First-principles data

We ran RPBE//r2SCAN+rVV10 on the reaction SiH3CH3(g) → SiH2CH3* + H* (dissociative adsorption) at two neighbouring rebonded atoms at a step's foot (bare Si and bare Si) on bare Si(001)-(2×1) surface with rebonded SB steps (A = 4.73 nm² per surface cell) (remark: r2SCAN+rVV10 missed its lab check on barriers; a structure isn't fully relaxed; its electronic state is in doubt; the steps were kept buckled, though a level form with spins is lower in some methods) and found that its barrier for the reverse reaction is 1.92 eV.